Simulation summary

1. reaction Mo((CH3)3CN)2(N(CH3)2)(NH2)* → Mo((CH3)3CN)2(N(CH3)2)* + NH2* on Mo/N-terminated β-Mo2N(001): RPBE//rev-vdW-DF2 (remark: this method puts whole depositions too far uphill; the program warned about an electronic state) reaction energy (each species adsorbed separately) 0.41 eV
2. adsorbed CO on the Ni-terminated (100) surface of δ-Ni₂Si (axis setting b < a < c), surface cell area 1.05 nm²: rev-vdW-DF2 work function (7.6 per nm²) 5.76 eV, mean Bader charge per adsorbate (7.6 per nm²) -0.16 e, work function (8.6 per nm²) 5.75 eV, mean Bader charge per adsorbate (8.6 per nm²) -0.17 e, work function (9.6 per nm²) 5.72 eV, mean Bader charge per adsorbate (9.6 per nm²) -0.18 e
3. c-Ge (Fd-3m) containing 1.4×10²¹ P atoms per cm³ on lattice sites (3.12 at.%), neutral dopants arranged periodically, fixed undoped r2SCAN cell, without spin-orbit interaction, Ec evaluated at L: r2SCAN meta-GGA (remark: the same calculation in HSE06 missed its lab check; the band edge that is followed isn't the host's outermost in this method) calculated change in the band gap on doping (between the host-like band edges) -0.034 eV
4. gaseous PtO2: ωB97M-V//PBE0-D3(BJ) ground-state spin multiplicity 1
5. H* + Ta(CH₃)Cl₄* → CH₄* + TaCl₄* on Al-terminated Al₃Ta(110): harmonic transition-state theory on RPBE//rev-vdW-DF2 (remark: the program warned about an electronic state) log10 of the backward rate constant in s⁻¹ (300 °C, per site at unit coverages) -7.7
6. polar orthorhombic (Pca21) HfO2, (001) film at -2% biaxial strain, single domain, axis 1 the long one and 3 along the polarization as counted from fluorite: GGA-PBEsol (remark: not checked against measurements) elastic constant C11 464 GPa, elastic constant C22 410 GPa, elastic constant C33 424 GPa, elastic constant C23 153 GPa, elastic constant C13 147 GPa, elastic constant C12 203 GPa
7. initially bare Si(100), with buckled dimers (p(2×2)), after adsorbing 3.4 H per nm², removal of one surface atom as SiH4(g), 1.18 nm² cell: HSE06//r2SCAN+rVV10 (remark: not checked against measurements; an upper bound) removal energy (at the easiest site found, with any ligands taken from the surface) 5.88 eV
8. clean (101̄0)-oriented slab of wurtzite ZnO, reaction Zn* + ZrCl4(g) → [1 Zr in Zn's place, with 2 Cl adsorbed]* + ZnCl2(g) at a top Zn atom (originally bonded to 3 O), 1.34 nm² surface cell: RPBE//r2SCAN+rVV10 (remark: not checked against measurements) reaction energy of the conversion -2.15 eV
9. asymmetric 22.6° grain boundary (13 -11 3)/(7 13 -9) (Σ13) in fcc Cu: r2SCAN meta-GGA radius of the largest interstitial hole, to the nearest nucleus 1.98 Å
10. gaseous SbH2(OEt), name: ethoxodihydridoantimony: binary-encounter-Bethe (BEB) theory on Hartree-Fock orbitals with an ωB97M-V threshold (remark: not checked against measurements) total electron-impact ionization cross section at 70 eV 11.8 Å², total electron-impact ionization cross section at 100 eV 11.4 Å², total electron-impact ionization cross section at 200 eV 8.90 Å², total electron-impact ionization cross section at 500 eV 5.18 Å², total electron-impact ionization cross section at 1000 eV 3.12 Å²
11. substitutional Ge at the Al site 4.2 Å below the Al/Ru-terminated RuAl(110) surface: RPBE on rescaled rev-vdW-DF2 geometries (remark: the same calculation in rev-vdW-DF2 missed its lab check on pure metals) substitution energy (Ge taken from solid Ge, Al returned to solid Al) 0.55 eV
12. aqueous [AsCl2(OH)2]⁻, seesaw, singlet: ωB97M-V/SMD//B3LYP-D4 with no outer waters intrinsic atomic orbital charge on As 1.18 e, mean intrinsic atomic orbital charge per Cl ligand -0.63 e, mean intrinsic atomic orbital charge per hydroxide ligand -0.46 e, intrinsic atomic orbital charge on the most positive H 0.394 e